DFT results

Formula & System & Theory & Remark & Initial-state O 1s binding-energy shift (relative to its element's mean in the defect-free film) [eV] & Initial-state O 1s binding-energy shift (relative to the same atom without the defect) [eV] \\
\hline
amorphous mixed oxide of indium, gallium and zinc in the atomic proportions 5:1:6 & O atom (bonded to 1 In, 1 Ga and 2 Zn; to 1 In and 3 Zn without the defect; 3.34 Å from the defect) at an O vacancy (charge +2; the missing O was bonded to 4 Zn; nearest metals Zn at 2.0 Å, Zn at 2.1 Å, Zn at 2.1 Å, Zn at 2.3 Å and Ga at 3.3 Å) & r²SCAN & not checked against measurements; a learned potential made the glass; without the cell's charged background, about 0.2 eV higher per unit of positive charge; with the core hole its sign may differ & -0.24 & 0.38 \\
a-GaZnO (Ga:Zn = 1:1) & O atom (neighbours Ga at 1.87 Å (which has 4 O), Ga at 1.88 Å (2 O), Zn at 1.93 Å (4 O); 2.73 Å from the defect) at an O vacancy holding one H (charge -1; as H on metal; the missing O was bonded to 2 Ga and 2 Zn; nearest metals Ga at 1.1 Å, Ga at 1.7 Å, Zn at 2.3 Å, Zn at 2.4 Å and Zn at 3.5 Å) & r²SCAN & not checked against measurements; a learned potential made the glass; metals trap two of the electrons; without the cell's charged background, about 0.2 eV higher per unit of positive charge; with the core hole its sign may differ & -0.04 & 0.42 \\
amorphous In-Ga-Zn oxide (In:Ga:Zn = 2:1:3) & O atom (bonded to 1 Ga and 3 Zn; 3.15 Å from the defect) at an O vacancy (charge 0; the missing O was bonded to 3 In and 1 Zn; nearest metals Zn at 1.9 Å, In at 1.9 Å, In at 2.1 Å, In at 2.3 Å and Ga at 3.3 Å) & r²SCAN & not checked against measurements; a learned potential made the glass; with the core hole its sign may differ & 0.45 & 0.09 \\
amorphous mixed oxide of indium, gallium and zinc in the atomic proportions 1:2:1 & O atom (bonded to 1 In and 2 Ga; to 1 In, 2 Ga and 1 Zn without the defect; 2.56 Å from the defect) at an O vacancy holding one H (charge -1; as H on metal; the missing O was bonded to 2 In, 1 Ga and 1 Zn; nearest metals Zn at 1.9 Å, In at 2.3 Å, In at 2.3 Å, Ga at 2.5 Å and In at 3.4 Å) & r²SCAN & not checked against measurements; a learned potential made the glass; it may ionize in a larger cell; metals trap two of the electrons, and in HSE06 such forms are almost never as stable as charge +1; without the cell's charged background, about 0.2 eV higher per unit of positive charge; with the core hole its sign may differ & 0.55 & -0.06 \\
amorphous mixed oxide of indium, gallium and zinc in the atomic proportions 1:4:1 & O atom (bonded to 1 In and 2 Ga; 3.35 Å from the defect) at interstitial H (charge -1; as H on metal; nearest metals Ga at 1.6 Å, Zn at 2.7 Å, Ga at 3.1 Å, Ga at 3.2 Å and Zn at 3.3 Å) & r²SCAN & not checked against measurements; a learned potential made the glass; usually not the lowest form at this charge; without the cell's charged background, about 0.2 eV higher per unit of positive charge; with the core hole its sign may differ & -0.32 & -0.44 \\
amorphous mixed oxide of indium, gallium and zinc in the atomic proportions 2:3:1 & O atom (bonded to 1 In and 2 Ga; 3.08 Å from the defect) at an O vacancy holding two H (charge 0; as two H on metals; the missing O was bonded to 1 In and 2 Ga; nearest metals In at 1.9 Å, Ga at 2.0 Å, Ga at 2.5 Å, Ga at 3.2 Å and Ga at 3.6 Å) & r²SCAN & not checked against measurements; a learned potential made the glass; includes a lasting rearrangement of the glass; with the core hole its sign may differ & 0.33 & 0.00 \\
low-density amorphous structure of InGaZnO₄ at 4.75 grams per cubic centimetre & O atom (neighbours Zn at 1.89 Å (which has 3 O), Zn at 1.96 Å (4 O), Zn at 2.00 Å (4 O), Zn at 2.04 Å (4 O); 2.74 Å from the defect) at an O vacancy (charge +2; the missing O was bonded to 1 In and 3 Zn; nearest metals Zn at 2.0 Å, Zn at 2.5 Å, In at 2.5 Å, Zn at 2.9 Å and Zn at 3.2 Å) & r²SCAN & not checked against measurements; a learned potential made the glass; without the cell's charged background, about 0.2 eV higher per unit of positive charge; with the core hole its sign may differ & 0.26 & 0.35 \\
amorphous mixed oxide of indium, gallium and zinc in the atomic proportions 3:2:1 & O atom (bonded to 4 In; 3.67 Å from the defect) at interstitial H (charge -1; as a hydroxyl; nearest metals Ga at 2.3 Å, Zn at 2.6 Å, In at 2.7 Å, Ga at 2.7 Å and Ga at 3.0 Å) & r²SCAN & not checked against measurements; a learned potential made the glass; it may ionize in a larger cell; metals trap two of the electrons, and in HSE06 such forms are almost never as stable as charge +1; without the cell's charged background, about 0.2 eV higher per unit of positive charge; with the core hole its sign may differ & -0.69 & -0.09 \\
a-InGaO (In:Ga = 1:5) & O atom (bonded to 3 Ga; 3.47 Å from the defect) at interstitial H (charge +1; as a hydroxyl; nearest metals Ga at 2.4 Å, Ga at 2.5 Å, Ga at 2.6 Å, Ga at 2.8 Å and Ga at 3.1 Å) & r²SCAN & not checked against measurements; a learned potential made the glass; includes a lasting rearrangement of the glass; without the cell's charged background, about 0.2 eV higher per unit of positive charge; with the core hole its sign may differ & -0.10 & -0.15 \\
amorphous Ga₂O₃ (a-Ga₂O₃) & O atom (bonded to 3 Ga; 2.60 Å from the defect) at interstitial H (charge -1; as H on metal; nearest metals Ga at 1.6 Å, Ga at 2.3 Å, Ga at 3.0 Å, Ga at 3.1 Å and Ga at 3.2 Å) & r²SCAN & not checked against measurements; a learned potential made the glass; usually not the lowest form at this charge; without the cell's charged background, about 0.2 eV higher per unit of positive charge; with the core hole its sign may differ & -0.39 & -0.54 \\
a-GaZnO (Ga:Zn = 2:1) & O atom (bonded to 3 Ga and 1 Zn; 3.75 Å from the defect) at interstitial H (charge -1; as a hydroxyl; nearest metals Ga at 2.4 Å, Zn at 2.5 Å, Zn at 2.6 Å, Zn at 2.6 Å and Ga at 2.7 Å) & r²SCAN & not checked against measurements; a learned potential made the glass; metals trap two of the electrons; includes a lasting rearrangement of the glass; without the cell's charged background, about 0.2 eV higher per unit of positive charge; with the core hole its sign may differ & 0.45 & 0.23 \\
amorphous mixed oxide of indium, gallium and zinc in the atomic proportions 3:1:1 & O atom (bonded to 1 In and 2 Ga; 2.69 Å from the defect) at an O vacancy holding one H (charge +1; as H on metal; the missing O was bonded to 2 In, 1 Ga and 1 Zn; nearest metals Ga at 1.8 Å, Zn at 2.3 Å, In at 2.6 Å, In at 2.9 Å and In at 3.1 Å) & r²SCAN & not checked against measurements; a learned potential made the glass; without the cell's charged background, about 0.2 eV higher per unit of positive charge; with the core hole its sign may differ & -0.07 & 0.08 \\